Simulation summary

We ran r2SCAN+rVV10 with HSE06 band edges on I4/mmm Bi2O2Te(112) on P63/mmc WSe2(0001) and found that its valence offset (film less substrate) is 0.475 eV and its conduction offset (film less substrate) is -0.739 eV.
We ran r2SCAN on Fe₃MnSi₄ [R3] and found that its density is 6.25 g/cm³, its energy above competing phases is 24 meV/atom, its cohesive energy is 4.77 eV/atom and its states at Fermi level is 0.53 per eV per atom.
We ran r2SCAN+rVV10 with HSE06 band edges on P3121 Te(10-10) on P42/nmc ZrO2(001) and found that its valence offset (film less substrate) is 3.67 eV and its conduction offset (film less substrate) is -1.62 eV.
We ran r2SCAN+rVV10 on the La₂O₃ (0001) [P3̄m1]/AlN (101̄0) [P6₃mc] interface, coincidence cell 2 and found that its work of separation is 2.10 J/m², its shortest distance across is 1.77 Å and its interface dipole is -0.975 eV.
We ran r2SCAN on a TiGe₂/CdTe (001) Schottky contact and found that its interface energy is 0.893 J/m².
When P42/mnm MgF2(110) on F-43m CdS(110) is calculated with r2SCAN+rVV10 with HSE06 band edges, the valence offset (film less substrate) is -4.84 eV and the conduction offset (film less substrate) is 2.69 eV.
We ran r2SCAN+rVV10 on the Fe (110) [Im3̄m]/LaTaO₄ (100) [P2₁/c] interface and found that its shortest distance across is 1.97 Å and its interface dipole is 2.83 eV.
When P63/mmc Ti(0001) on Pnma BaSi2O5(100) is calculated with r2SCAN+rVV10 (remark: this method failed a lab check: work of separation), the work of separation is 0.728 J/m².